{"compound": "gold (Au)", "space_group": "#225", "system": "V_Au center, in the lowest form on its migration path", "method": "r²SCAN", "remark": "the same calculation in PBEsol missed its lab check", "relaxation volume [Å³]": -7.7}
{"compound": "titanium disilicide (TiSi2)", "space_group": "#70", "system": "Pd_Ti center, with a the shortest axis and c the longest", "method": "RPBE", "remark": "not checked against measurements", "formation energy relative to that of Pd's most stable site (extreme Ti-rich limit, where a native defect costs no energy) [eV]": 1.23, "formation energy relative to that of Pd's most stable site (extreme Si-rich limit, where a native defect costs no energy) [eV]": 0.00, "formation energy relative to that of Pd's most stable site (chemical potentials midway between their two extremes) [eV]": 0.00}
{"compound": "silicon dangling bond back-bonded to one oxygen and two germanium atoms near the interface of HfO2/SiO2 on Si0.75Ge0.25(001) biaxially strained to match silicon", "system": "0.4 Å into the Si0.75Ge0.25 from interface 4, the lower (001) face of Si0.75Ge0.25 against SiO2, total charge 0, reaction: among the atoms of Si-H + HCl, a step that breaks Si-H, O-H and Hf-Cl and forms Si-Cl and H-H", "method": "HISS + transition-state theory with a kT/h prefactor", "remark": "one path at one site in one model; a more direct path may be much lower; not checked against measurements", "log10 of the zero-point-corrected forward rate per second (at 125 °C)": -16.4, "log10 of the zero-point-corrected forward rate per second (at 400 °C)": -4.2}
{"compound": "amorphous SiO2 with 4.1 OH per nm²", "system": "reaction [C2H3O2]* + Ru(acac)2(CO)2 → [C2H3O2]Ru(acac)2(CO)* + CO (Ru(acac)2(CO)2 = bis(acetylacetonato)dicarbonylruthenium) at a full inhibitor layer of acetic acid (bound by AcOH + OH* → C2H3O2* + H2O; 3.4 per nm²), less one molecule per cell,, 1.45 nm² cell", "method": "optB88-vdW//r2SCAN+rVV10", "remark": "not checked against measurements; one patch of a glass that a learned potential made; the slab has a lower form", "reaction energy (from the separated reactants to the adsorbed products) [eV]": 0.08}
{"compound": "4H-carborundum", "space_group": "#186", "system": "F_i–F_C center, 4H polytype, charge +1, spin 1/2, on the quasi-cubic site of C, about C1 symmetry, nucleus: Si with 1 F at 1.80 Å and 3 C at 1.83 to 1.85 Å, 3.63 Å from the atom with the most spin", "method": "DD-PBE0 on HSE06 geometries", "remark": "probably depends on the cell's size; the isotropic part lacks core polarization", "isotropic ²⁹Si hyperfine coupling a [MHz]": -33.7, "axial ²⁹Si hyperfine coupling b (A∥ = a + 2b) [MHz]": -17.7}
{"compound": "hydroxylated alpha-Al2O3 (0001) surface with 15.3 bridging OH groups per square nanometre", "system": "reaction O-SiMe3* + ZnEt2 → O-ZnEt* + SiMe3Et (inhibitor's displacement; following O-H* + SiMe3(NMe2) → O-SiMe3* + HNMe2; the grafted Si is bonded to one O of the surface), 1.37 nm² cell", "method": "HSE06-D3(BJ)//r2SCAN+rVV10", "remark": "not checked against measurements; a lower path may exist", "activation barrier (from the adsorbed state) [eV]": 3.82, "transition-state energy (relative to the separated reactants) [eV]": 2.90, "reverse barrier (from the adsorbed products) [eV]": 3.63, "overall barrier (largest rise from any state to a later one, desorption included) [eV]": 3.82}
{"compound": "gaseous CoCl2(AsH3)", "system": "name: (arsine)dichlorocobalt", "method": "ωB97M-V//ωB97X-D3(BJ)", "remark": "not checked against measurements; a ground state's spin is unsure", "adiabatic ionization energy [eV]": 9.35}
{"compound": "gaseous GeF2(OH)2⁻", "system": "doublet, anion of: difluorodihydroxygermane", "method": "ωB97X-D3(BJ)", "Ge-F distance (center to ligand) [Å]": 1.873, "Ge-O distance (center to ligand) [Å]": 1.816, "F-Ge-F angle [degrees]": 171, "smallest F-Ge-O angle [degrees]": 92, "largest F-Ge-O angle [degrees]": 94, "O-Ge-O angle [degrees]": 109}
{"compound": "anatase TiO2 co-doped with 1 Zn on Ti and 2 F on O sites per 8 formula units", "system": "lowest arrangement found, stress-free, space group P-42m", "method": "r2SCAN+rVV10", "remark": "not checked against measurements", "shortest lattice constant [Å]": 3.802, "middle lattice constant [Å]": 3.802, "longest lattice constant [Å]": 9.542, "volume per formula unit [Å³]": 34.49, "largest displacement from an ideal site [Å]": 0.24}
{"compound": "gas-phase protolysis InCp + HCOOH → In(HCOO) + CpH", "method": "transition-state theory with Eckart tunneling on ωB97M-V//ωB97X-D3(BJ)", "remark": "this method missed its lab check on rates", "log10 of the reaction probability per collision (100 °C, high-pressure limit)": -11.3, "log10 of the reaction probability per collision (200 °C, high-pressure limit)": -10.0, "log10 of the reaction probability per collision (300 °C, high-pressure limit)": -9.1, "log10 of the reaction probability per collision (400 °C, high-pressure limit)": -8.4}
{"compound": "amorphous In-Ga-Zn oxide (In:Ga:Zn = 2:3:1)", "system": "O atom (bonded to 1 In, 1 Ga and 1 Zn at 1.89 to 2.08 Å), defect-free, quenched sample 2", "method": "LAK on r2SCAN geometries", "remark": "such values missed their lab check; a learned potential made the glass", "quadrupole coupling C_Q of ¹⁷O [MHz]": 5.04}
{"compound": "gas-phase oxidative addition of CH3OH to RhCl(CO)2 to form RhH(CH3O)Cl(CO)2", "method": "CCSD(T)//ωB97X-D3(BJ)", "remark": "the same calculation in ωB97M-V missed its lab check on transition metals' reaction enthalpies", "reaction enthalpy at 298 K [kJ/mol]": 30.3}
{"compound": "otherwise H-passivated Si(001) 2×1 strained +3.0% in plane", "system": "reaction Cl* + H* → HCl(g) (recombinative desorption) with one atom from each of two neighbouring top atoms that aren't dimerised (SiH-Cl and SiH-H), 2.51 nm² cell", "method": "HSE06-D3(BJ)//r2SCAN+rVV10", "remark": "not checked against measurements", "reaction energy (to the separated products) [eV]": 0.99, "reaction energy (to the adsorbed products, before desorption) [eV]": 0.83, "desorption energy of the gaseous product [eV]": 0.16}
{"compound": "a-InGaZnO4 (low density, 5.24 g/cc)", "system": "O atom (neighbours Zn at 1.93 Å (which has 4 O), In at 2.10 Å (6 O), Zn at 2.11 Å (5 O), In at 2.16 Å (5 O)), defect-free, quenched sample 2, 1 eV broadening, energy scale calibrated to ZnO's measured peak", "method": "LAK with a full core hole on r2SCAN geometries", "remark": "not checked against measurements; a learned potential made the glass", "peak cross-section of the O K-edge absorption (1st of 2 peaks) [Mb]": 0.98, "peak cross-section of the O K-edge absorption (2nd of 2 peaks) [Mb]": 0.87}
{"compound": "yttrium–tantalum neutral-atom pair in isolation", "system": "lowest electronic state found, relative to the separate atoms", "method": "scalar-relativistic PBE0", "remark": "not checked against measurements", "interaction energy (0.8 Å apart) [eV]": 582.8, "interaction energy (0.9 Å apart) [eV]": 357.5, "interaction energy (1 Å apart) [eV]": 221.4}
{"compound": "Lu3Os", "space_group": "#62", "system": "r2SCAN structure, axes c < a < b", "method": "r2SCAN with spin–orbit coupling", "ballistic conductance per area (across the (001) plane) [×10¹⁵ S/m²]": 0.187, "ballistic conductance per area (across the (100) plane) [×10¹⁵ S/m²]": 0.176, "ballistic conductance per area (across the (010) plane) [×10¹⁵ S/m²]": 0.209, "ballistic conductance per area (across the (110) plane) [×10¹⁵ S/m²]": 0.188, "ballistic conductance per area (across the (101) plane) [×10¹⁵ S/m²]": 0.187, "ballistic conductance per area (across the (011) plane) [×10¹⁵ S/m²]": 0.192}